r2SCAN-L gives YPd₂Zn (Fm3̄m, #225) a V/N of 18 Å^3/atom.